Computed values

Calculations on Mn6AlSi (space group P4/mmm) with r²SCAN yield an ω<sub>p</sub> of 3.25 eV, a root-mean-square Fermi velocity of 3.03 ×10⁵ m/s, a ρλ of 15.6 ×10⁻¹⁶ Ω m², a ħω_p,min of 3.13 eV, a max. plasma freq. of 3.30 eV and a product of bulk resistivity and mean free path (ρ<sub>0λ</sub>) along the optimal axis of 14.0 ×10⁻¹⁶ Ω m².
Calculations on La<sub>4</sub>InSnN (space group Cmcm, No. 63) with r²SCAN yield an ω<sub>p</sub> of 1.45 eV, a root-mean-square Fermi velocity of 2.30 ×10⁵ m/s, a ρλ of 57.7 ×10⁻¹⁶ Ω m², a ħω_p,min of 1.37 eV, a max. plasma freq. of 1.49 eV and a product of bulk resistivity and mean free path (ρ<sub>0λ</sub>) along the optimal axis of 55.2 ×10⁻¹⁶ Ω m².
Calculations on W<sub>3</sub>Cr (space group Fm-3m, No. 225) with r²SCAN yield an ω<sub>p</sub> of 5.11 eV, a root-mean-square Fermi velocity of 6.84 ×10⁵ m/s, a ρλ of 14.1 ×10⁻¹⁶ Ω m² and a spin polarisation of the current of -40 %.
Calculations on Pt2InSb (space group P-6m2) with r²SCAN yield an ω<sub>p</sub> of 6.56 eV, a root-mean-square Fermi velocity of 9.61 ×10⁵ m/s, a ρλ of 11.3 ×10⁻¹⁶ Ω m², a ħω_p,min of 4.48 eV, a max. plasma freq. of 7.39 eV and a product of bulk resistivity and mean free path (ρ<sub>0λ</sub>) along the optimal axis of 8.94 ×10⁻¹⁶ Ω m².
With r²SCAN, we obtain for Mg<sub>6</sub>Pd<sub>5</sub>Sb (space group Immm, No. 71) an ω<sub>p</sub> of 4.97 eV, a root-mean-square Fermi velocity of 7.39 ×10⁵ m/s, a ρλ of 15.4 ×10⁻¹⁶ Ω m², a ħω_p,min of 4.73 eV, a max. plasma freq. of 5.18 eV and a product of bulk resistivity and mean free path (ρ<sub>0λ</sub>) along the optimal axis of 14.2 ×10⁻¹⁶ Ω m².
Calculations on ScMnCu<sub>4</sub>In<sub>2</sub> (space group P4/mmm, No. 123) with r²SCAN yield an ω<sub>p</sub> of 4.76 eV, a root-mean-square Fermi velocity of 6.35 ×10⁵ m/s, a ρλ of 14.9 ×10⁻¹⁶ Ω m², a ħω_p,min of 4.36 eV, a max. plasma freq. of 4.95 eV and a product of bulk resistivity and mean free path (ρ<sub>0λ</sub>) along the optimal axis of 14.1 ×10⁻¹⁶ Ω m².
With r²SCAN, we obtain for CaYPt<sub>2</sub> (space group Pmn2<sub>1</sub>, No. 31) an ω<sub>p</sub> of 3.47 eV, a root-mean-square Fermi velocity of 5.50 ×10⁵ m/s, a ρλ of 23.3 ×10⁻¹⁶ Ω m², a ħω_p,min of 3.43 eV, a max. plasma freq. of 3.51 eV and a product of bulk resistivity and mean free path (ρ<sub>0λ</sub>) along the optimal axis of 22.5 ×10⁻¹⁶ Ω m².
With r²SCAN, we obtain for PtSn<sub>4</sub> (space group Ccce, No. 68) an ω<sub>p</sub> of 3.79 eV, a root-mean-square Fermi velocity of 6.94 ×10⁵ m/s, a ρλ of 25.1 ×10⁻¹⁶ Ω m², a ħω_p,min of 3.60 eV, a max. plasma freq. of 4.02 eV and a product of bulk resistivity and mean free path (ρ<sub>0λ</sub>) along the optimal axis of 23.1 ×10⁻¹⁶ Ω m².
With r²SCAN, we obtain for InGa<sub>8</sub> (space group I4/mmm, No. 139) an ω<sub>p</sub> of 10.61 eV, a root-mean-square Fermi velocity of 15.3 ×10⁵ m/s, a ρλ of 6.97 ×10⁻¹⁶ Ω m², a ħω_p,min of 10.23 eV, a max. plasma freq. of 11.33 eV and a product of bulk resistivity and mean free path (ρ<sub>0λ</sub>) along the optimal axis of 6.15 ×10⁻¹⁶ Ω m².
Calculations on CaLa<sub>4</sub>Ag<sub>5</sub> (space group P4/mmm, No. 123) with r²SCAN yield an ω<sub>p</sub> of 4.28 eV, a root-mean-square Fermi velocity of 5.11 ×10⁵ m/s, a ρλ of 14.3 ×10⁻¹⁶ Ω m², a ħω_p,min of 3.56 eV, a max. plasma freq. of 4.59 eV and a product of bulk resistivity and mean free path (ρ<sub>0λ</sub>) along the optimal axis of 12.4 ×10⁻¹⁶ Ω m².
With r²SCAN, we obtain for Y<sub>12</sub>Fe<sub>6</sub>Ge (space group Im-3, No. 204) an ω<sub>p</sub> of 1.71 eV, a root-mean-square Fermi velocity of 1.74 ×10⁵ m/s, a ρλ of 32.3 ×10⁻¹⁶ Ω m² and a spin polarisation of the current of 27 %.
With r²SCAN, we obtain for SrVRuAs<sub>2</sub> (space group I-4m2, No. 119) an ω<sub>p</sub> of 2.21 eV, a root-mean-square Fermi velocity of 3.39 ×10⁵ m/s, a ρλ of 36.0 ×10⁻¹⁶ Ω m², a ħω_p,min of 1.28 eV, a max. plasma freq. of 2.56 eV and a product of bulk resistivity and mean free path (ρ<sub>0λ</sub>) along the optimal axis of 27.5 ×10⁻¹⁶ Ω m².
Calculations on Ca<sub>3</sub>Co<sub>4</sub>Ge<sub>4</sub> (space group I-43m, No. 217) with r²SCAN yield an ω<sub>p</sub> of 1.69 eV, a root-mean-square Fermi velocity of 1.82 ×10⁵ m/s and a ρλ of 35.3 ×10⁻¹⁶ Ω m².
With r²SCAN, we obtain for GaAl3 (space group I4/mmm) an ω<sub>p</sub> of 12.18 eV, a root-mean-square Fermi velocity of 16.0 ×10⁵ m/s, a ρλ of 5.49 ×10⁻¹⁶ Ω m², a ħω_p,min of 11.83 eV, a max. plasma freq. of 12.34 eV and a product of bulk resistivity and mean free path (ρ<sub>0λ</sub>) along the optimal axis of 5.38 ×10⁻¹⁶ Ω m².
Calculations on Sc<sub>6</sub>InSn (space group P4/mmm, No. 123) with r²SCAN yield an ω<sub>p</sub> of 2.74 eV, a root-mean-square Fermi velocity of 3.10 ×10⁵ m/s, a ρλ of 22.1 ×10⁻¹⁶ Ω m², a ħω_p,min of 2.59 eV, a max. plasma freq. of 2.81 eV and a product of bulk resistivity and mean free path (ρ<sub>0λ</sub>) along the optimal axis of 20.9 ×10⁻¹⁶ Ω m².
With r²SCAN, we obtain for SrCa<sub>4</sub>Pd<sub>2</sub> (space group P2<sub>1</sub>/m, No. 11) an ω<sub>p</sub> of 2.41 eV, a root-mean-square Fermi velocity of 3.69 ×10⁵ m/s, a ρλ of 33.7 ×10⁻¹⁶ Ω m², a ħω_p,min of 2.34 eV, a max. plasma freq. of 2.54 eV and a product of bulk resistivity and mean free path (ρ<sub>0λ</sub>) along the optimal axis of 31.3 ×10⁻¹⁶ Ω m².
Calculations on Zr<sub>3</sub>Cu<sub>2</sub>Zn<sub>7</sub> (space group R-3m, No. 166) with r²SCAN yield an ω<sub>p</sub> of 3.88 eV, a root-mean-square Fermi velocity of 4.48 ×10⁵ m/s, a ρλ of 15.7 ×10⁻¹⁶ Ω m², a ħω_p,min of 3.54 eV, a max. plasma freq. of 4.04 eV and a product of bulk resistivity and mean free path (ρ<sub>0λ</sub>) along the optimal axis of 14.5 ×10⁻¹⁶ Ω m².
With r²SCAN, we obtain for MnAu<sub>8</sub>In<sub>2</sub> (space group Immm, No. 71) an ω<sub>p</sub> of 6.33 eV, a root-mean-square Fermi velocity of 9.33 ×10⁵ m/s, a ρλ of 12.1 ×10⁻¹⁶ Ω m², a ħω_p,min of 6.01 eV, a max. plasma freq. of 6.60 eV and a product of bulk resistivity and mean free path (ρ<sub>0λ</sub>) along the optimal axis of 11.7 ×10⁻¹⁶ Ω m².
With r²SCAN, we obtain for Y2ScNiCu2Al3 (space group Amm2) an ω<sub>p</sub> of 3.86 eV, a root-mean-square Fermi velocity of 3.61 ×10⁵ m/s, a ρλ of 13.0 ×10⁻¹⁶ Ω m², a ħω_p,min of 3.10 eV, a max. plasma freq. of 5.02 eV and a product of bulk resistivity and mean free path (ρ<sub>0λ</sub>) along the optimal axis of 8.19 ×10⁻¹⁶ Ω m².
With r²SCAN, we obtain for La<sub>7</sub>Y (space group Fm-3m, No. 225) an ω<sub>p</sub> of 3.19 eV, a root-mean-square Fermi velocity of 2.85 ×10⁵ m/s and a ρλ of 15.2 ×10⁻¹⁶ Ω m².
With r²SCAN, we obtain for La2Pd4Si3P (space group P4mm) an ω<sub>p</sub> of 4.59 eV, a root-mean-square Fermi velocity of 5.85 ×10⁵ m/s, a ρλ of 14.1 ×10⁻¹⁶ Ω m², a ħω_p,min of 4.13 eV, a max. plasma freq. of 5.41 eV and a product of bulk resistivity and mean free path (ρ<sub>0λ</sub>) along the optimal axis of 11.0 ×10⁻¹⁶ Ω m².
With r²SCAN, we obtain for EuCu<sub>4</sub>As<sub>2</sub> (space group R-3m, No. 166) an ω<sub>p</sub> of 3.38 eV, a root-mean-square Fermi velocity of 4.61 ×10⁵ m/s, a ρλ of 21.2 ×10⁻¹⁶ Ω m², a ħω_p,min of 3.35 eV, a max. plasma freq. of 3.44 eV and a product of bulk resistivity and mean free path (ρ<sub>0λ</sub>) along the optimal axis of 20.8 ×10⁻¹⁶ Ω m².
Calculations on lead sulphide (PbS) (space group Pm-3m, No. 221) with r²SCAN yield an ω<sub>p</sub> of 1.69 eV, a root-mean-square Fermi velocity of 3.62 ×10⁵ m/s and a ρλ of 71.9 ×10⁻¹⁶ Ω m².
With r²SCAN, we obtain for SrY3Al8 (space group R3m) an ω<sub>p</sub> of 3.27 eV, a root-mean-square Fermi velocity of 3.52 ×10⁵ m/s, a ρλ of 19.3 ×10⁻¹⁶ Ω m², a ħω_p,min of 3.10 eV, a max. plasma freq. of 3.34 eV and a product of bulk resistivity and mean free path (ρ<sub>0λ</sub>) along the optimal axis of 19.1 ×10⁻¹⁶ Ω m².
With r²SCAN, we obtain for LaCr<sub>2</sub>Al<sub>20</sub> (space group Fd-3m, No. 227) an ω<sub>p</sub> of 2.93 eV, a root-mean-square Fermi velocity of 3.69 ×10⁵ m/s, a ρλ of 23.8 ×10⁻¹⁶ Ω m² and a spin polarisation of the current of -11 %.
Calculations on LaMg<sub>4</sub>Pt<sub>2</sub> (space group P4<sub>2</sub>/mnm, No. 136) with r²SCAN yield an ω<sub>p</sub> of 4.21 eV, a root-mean-square Fermi velocity of 5.43 ×10⁵ m/s, a ρλ of 16.0 ×10⁻¹⁶ Ω m², a ħω_p,min of 3.91 eV, a max. plasma freq. of 4.76 eV and a product of bulk resistivity and mean free path (ρ<sub>0λ</sub>) along the optimal axis of 12.4 ×10⁻¹⁶ Ω m².
With r²SCAN, we obtain for Y<sub>2</sub>ScPdO (space group P4/mmm, No. 123) an ω<sub>p</sub> of 3.63 eV, a root-mean-square Fermi velocity of 4.21 ×10⁵ m/s, a ρλ of 16.8 ×10⁻¹⁶ Ω m², a ħω_p,min of 2.95 eV, a max. plasma freq. of 4.71 eV and a product of bulk resistivity and mean free path (ρ<sub>0λ</sub>) along the optimal axis of 10.5 ×10⁻¹⁶ Ω m².
Calculations on Y<sub>2</sub>Rh<sub>2</sub>Ga (space group Immm, No. 71) with r²SCAN yield an ω<sub>p</sub> of 3.70 eV, a root-mean-square Fermi velocity of 4.60 ×10⁵ m/s, a ρλ of 18.1 ×10⁻¹⁶ Ω m², a ħω_p,min of 2.47 eV, a max. plasma freq. of 5.10 eV and a product of bulk resistivity and mean free path (ρ<sub>0λ</sub>) along the optimal axis of 10.9 ×10⁻¹⁶ Ω m².
With r²SCAN, we obtain for Sc2NiRu5B2 (space group P4/mbm) an ω<sub>p</sub> of 3.30 eV, a root-mean-square Fermi velocity of 2.50 ×10⁵ m/s, a ρλ of 13.4 ×10⁻¹⁶ Ω m², a ħω_p,min of 2.41 eV, a max. plasma freq. of 4.60 eV and a product of bulk resistivity and mean free path (ρ<sub>0λ</sub>) along the optimal axis of 8.30 ×10⁻¹⁶ Ω m².
Calculations on ZrMnCuSi<sub>2</sub> (space group I-4m2, No. 119) with r²SCAN yield an ω<sub>p</sub> of 1.73 eV, a root-mean-square Fermi velocity of 2.38 ×10⁵ m/s, a ρλ of 44.1 ×10⁻¹⁶ Ω m², a ħω_p,min of 1.66 eV, a max. plasma freq. of 1.88 eV and a product of bulk resistivity and mean free path (ρ<sub>0λ</sub>) along the optimal axis of 39.2 ×10⁻¹⁶ Ω m².
Calculations on Hf<sub>2</sub>TiNi<sub>2</sub>Pd<sub>2</sub>As<sub>4</sub> (space group Pm, No. 6) with r²SCAN yield an ω<sub>p</sub> of 0.90 eV, a root-mean-square Fermi velocity of 2.21 ×10⁵ m/s, a ρλ of 146 ×10⁻¹⁶ Ω m², a ħω_p,min of 0.67 eV, a max. plasma freq. of 1.07 eV and a product of bulk resistivity and mean free path (ρ<sub>0λ</sub>) along the optimal axis of 103 ×10⁻¹⁶ Ω m².
Calculations on MgRh<sub>4</sub>Ga<sub>3</sub> (space group Pmmm, No. 47) with r²SCAN yield an ω<sub>p</sub> of 4.46 eV, a root-mean-square Fermi velocity of 7.46 ×10⁵ m/s, a ρλ of 22.4 ×10⁻¹⁶ Ω m², a ħω_p,min of 4.26 eV, a max. plasma freq. of 4.59 eV and a product of bulk resistivity and mean free path (ρ<sub>0λ</sub>) along the optimal axis of 20.9 ×10⁻¹⁶ Ω m².